r2SCAN predicts that GeO2STh2 (P4/nmm) has a ρ of 8.75 g/cc, a ΔE vs. competing phases of 92 meV atom⁻¹, a cohesive energy of 6.87 eV per atom and a Fermi-level density of states of 0.14 per eV per atom.

r2SCAN predicts that HPb16Te16 (I4mm) (without spin polarization) has a ρ of 7.86 g/cc, a cohesive energy of 2.98 eV per atom and a Fermi-level density of states of 0.04 per eV per atom.

r2SCAN gives YMg3N3 (P63/mmc) a ρ of 3.68 g/cc, a ΔE vs. competing phases of 51 meV atom⁻¹ and a cohesive energy of 4.54 eV per atom.

r2SCAN gives Mg3HfTi5O3N6 (C2/m) a ρ of 5.88 g/cc, a ΔE vs. competing phases of 35 meV atom⁻¹, a cohesive energy of 6.26 eV per atom and a Fermi-level density of states of 0.23 per eV per atom.

r²SCAN+rVV10 gives Ge2Te5Zn2 (P-3m1) a ρ of 5.90 g/cc, a cohesive energy of 2.80 eV per atom and a Fermi-level density of states of 0.469 per eV per atom.

r2SCAN predicts that ScNi (Pm-3m) has a ρ of 5.53 g/cc, a ΔE vs. competing phases of -48 meV atom⁻¹, a cohesive energy of 4.81 eV per atom and a Fermi-level density of states of 0.65 per eV per atom.

r²SCAN+rVV10 predicts that Be2Hf6PbSi4Te2 (Cmmm) has a ρ of 9.99 g/cc, a ΔE vs. competing phases of 29 meV atom⁻¹, a cohesive energy of 5.75 eV per atom and a Fermi-level density of states of 0.30 per eV per atom.

r2SCAN gives C6HfMo3Ti2 (P6322) a ρ of 8.38 g/cc, a ΔE vs. competing phases of 14 meV atom⁻¹, a cohesive energy of 7.15 eV per atom and a Fermi-level density of states of 0.05 per eV per atom.

r2SCAN gives BNPdSr (P4/nmm) a ρ of 6.13 g/cc, a ΔE vs. competing phases of 16 meV atom⁻¹, a cohesive energy of 5.20 eV per atom and a Fermi-level density of states of 0.05 per eV per atom.

r²SCAN+U+rVV10 predicts that Co5Na2O10 (C2/m) has a ρ of 5.05 g/cc and a ΔE vs. competing phases of 47 meV atom⁻¹.

r2SCAN predicts that Mg3S4Zr (P63/mmc) has a ρ of 3.44 g/cc, a ΔE vs. competing phases of 42 meV atom⁻¹ and a cohesive energy of 4.51 eV per atom.

r2SCAN predicts that CaO4W (I41/a) has a ρ of 6.14 g/cc, a ΔE vs. competing phases of -130 meV atom⁻¹ and a cohesive energy of 6.43 eV per atom. In the lab, it shows a density of 6.1 g/cm³ (scheelite, synthetic).

r2SCAN predicts that Th3ScAl8 (P6/mmm) has a ρ of 5.84 g/cc, a ΔE vs. competing phases of 82 meV atom⁻¹, a cohesive energy of 4.64 eV per atom and a Fermi-level density of states of 0.43 per eV per atom.

r2SCAN gives ZrCoBi (F-43m) a ρ of 10.10 g/cc, a ΔE vs. competing phases of -89 meV atom⁻¹ and a cohesive energy of 4.63 eV per atom.

HSEsol gives Cd8Hg4InMg3S16 (P-4m2) a ρ of 5.09 g/cc and a ΔE vs. competing phases of 48 meV atom⁻¹.

r²SCAN+rVV10 gives Hg3CdO4 (C2) a ρ of 10.55 g/cc, a ΔE vs. competing phases of 10 meV atom⁻¹ and a cohesive energy of 2.53 eV per atom.

r2SCAN gives HfMo (Fd-3m) a ρ of 12.61 g/cc, a cohesive energy of 5.89 eV per atom and a Fermi-level density of states of 1.104 per eV per atom.

r2SCAN gives LaMnO6Ti2 (Pmc21) a ρ of 5.60 g/cc, a ΔE vs. competing phases of 78 meV atom⁻¹, a cohesive energy of 6.49 eV per atom and a Fermi-level density of states of 0.28 per eV per atom.

r2SCAN predicts that La4CuAl3O12 (C2/c) has a ρ of 6.69 g/cc, a ΔE vs. competing phases of 20 meV atom⁻¹ and a cohesive energy of 6.48 eV per atom.

r²SCAN+rVV10 predicts that BaCdSe4Si (Ama2) has a ρ of 4.83 g/cc, a ΔE vs. competing phases of -7 meV atom⁻¹ and a cohesive energy of 3.92 eV per atom.

r²SCAN+U predicts that γ-MnO2 (C2/m) has a ρ of 4.97 g/cc and a ΔE vs. competing phases of -68 meV atom⁻¹. In experiments on MnO2 (pyrolusite, P42/mnm), the density is 5.026 g/cm³ (given as specific gravity).

r2SCAN gives GeNaSe4Sr4 (P-4) (without spin polarization) a ρ of 4.20 g/cc and a cohesive energy of 4.12 eV per atom.

r2SCAN gives GaLi5Mg6Na4O32Sb8 (I-4) a ρ of 4.66 g/cc, a ΔE vs. competing phases of 52 meV atom⁻¹ and a cohesive energy of 4.49 eV per atom.

MS2 predicts that Lu6Pt7Cu (R-3) has a ρ of 15.59 g/cc and a Fermi-level density of states of 0.46 per eV per atom.

r²SCAN+rVV10 predicts that S4Se3W2 (P1) (without spin polarization) has a ρ of 5.97 g/cc and a cohesive energy of 4.71 eV per atom.

HSEsol predicts that LiLaAg15Ga8Al7Se32 (P2) has a ρ of 5.36 g/cc and a ΔE vs. competing phases of 25 meV atom⁻¹.

r2SCAN predicts that Ge5KRu2 (I4/mcm) has a ρ of 5.51 g/cc, a ΔE vs. competing phases of 298 meV atom⁻¹, a cohesive energy of 4.08 eV per atom and a Fermi-level density of states of 0.65 per eV per atom.

r2SCAN predicts that CuGeNi6 (Fm-3m) has a ρ of 9.31 g/cc, a ΔE vs. competing phases of 35 meV atom⁻¹, a cohesive energy of 4.55 eV per atom and a Fermi-level density of states of 0.61 per eV per atom.

r2SCAN predicts that AsHf2SbSi2 (Pmma) has a ρ of 8.98 g/cc, a ΔE vs. competing phases of 65 meV atom⁻¹, a cohesive energy of 5.18 eV per atom and a Fermi-level density of states of 0.32 per eV per atom.

r2SCAN gives LaScW3O12 (P-1) (no spin) a ρ of 6.54 g/cc and a cohesive energy of 6.67 eV per atom.

r2SCAN predicts that Fe7Co11 (P4/mmm) has a ρ of 8.48 g/cc, a ΔE vs. competing phases of 2 meV atom⁻¹, a cohesive energy of 4.87 eV per atom and a Fermi-level density of states of 0.45 per eV per atom.

r2SCAN gives Cu2O13W4 (P1) a ρ of 7.23 g/cc, a ΔE vs. competing phases of 38 meV atom⁻¹ and a cohesive energy of 6.02 eV per atom.